DFT results

a-InGaZnO4 (cooling rate 3 K/ps), Zn atom (bonded to 4 O; 3.82 Å from the defect) at interstitial H (charge -1; as H on metal; nearest metals In at 1.8 Å, Zn at 1.9 Å, Zn at 2.1 Å, Zn at 2.3 Å and In at 3.2 Å) by LAK on r2SCAN geometries (remark: such values missed their lab check; a learned potential made the glass; usually not the lowest form at this charge; includes a lasting rearrangement of the glass) => ⁶⁷Zn NMR quadrupolar coupling parameter C_Q -23.7 MHz